Calculated properties

GdMg₇Hg₂₄SbTe₃₁ (space group No. 160) / r²SCAN+rVV10 / computed band gap 0.42 eV
Ti₈N₈Te (space group No. 65), no spin / r2SCAN / density 4.96 g/cm³ / cohesive energy 6.30 eV/atom / states at Fermi level 0.335 per eV per atom
ordered Ge₀.₇₅Si₀.₂₅O₂ (space group No. 14) / HSE06 / computed least direct gap 4.44 eV / computed band gap with spin-orbit coupling 4.44 eV
Zr₂CSb₂(0001) slab (space group No. 164) / r2SCAN / work function 4.83 eV
Zr₂TeO₆ (space group No. 14) / a fit to the RPA's screening (on r²SCAN's bands) / inverse range of the screening 1.41 Å⁻¹
Ti₇CdC₆H₂ (space group No. 166) / LDA / bulk modulus 186 GPa
orthorhombic CaMnO₃ / r²SCAN+U / largest atomic moment 2.53 μB / magnetisation 0.00 T / lead of parallel spins over the best other order -20 meV per magnetic atom; vs experiment: ordered moment 2.6 μB (perovskite, for Mn, neutron diffraction)
Hf2Zr5InC6Sb (space group P3m1) / r2SCAN / computed band gap 0.00 eV